Computed values

Within HSEsol, InGa2ScN4 (space group P3m1, No. 156) (-0.5% [0001] uniaxial strain) is found to have a computed band gap of 2.23 eV.